Computed values

formula; space group; system; method; result; experimental value
orthorhombic GeO₇Y₃; No. 20; -; r2SCAN; bulk modulus K 160 GPa; -
rutile zinc fluoride; No. 136; -; HSE06; theoretical minimum direct band gap 6.18 eV; band gap = 7.0 eV
Zn3Ti2O7; Cmc21; -; r2SCAN; lattice thermal conductivity along the most conductive direction at room temperature (BTE, r2SCAN) 3.05 W/(m·K); -
NbFe6Ge6; P6/mmm; -; r2SCAN; "calculated density 8.11 g/cm³; energy above the convex hull of competing phases 11 meV atom⁻¹; cohesive energy E_c 4.55 eV atom⁻¹; Fermi-level density of states 0.49 per eV per atom"; -
cubic MoZn₇; No. 225; compare: mixture; BEEF-vdW; "formation energy calculated with the BEEF-vdW functional -0.008 eV atom⁻¹; standard deviation σ_BEEF of the formation energy E_f 0.026 eV atom⁻¹; spread of ΔE = E − E(competing-phase mixture) 13 meV atom⁻¹; proportion of ensemble members predicting it to be more stable than the competing-phase mixture 28 %"; -
orthorhombic CsMnNdS₃; No. 63; -; r2SCAN+rVV10; V/N 28.8 Å³ per atom; -
orthorhombic CaO₅Ti₂; No. 63; -; HSE06, on the structure from r2SCAN; ε_∞ (HSE06) 4.63; -
beta-gallium oxide; No. 12; -; an independent-particle absorption spectrum (r2SCAN, shifted to HSE06's gap); "theoretical offset of the absorption edge above E_g 0.10 eV; optical anisotropy Δn (589 nm) 0.022; 589 nm refractive index 1.89"; refractive index = 1.93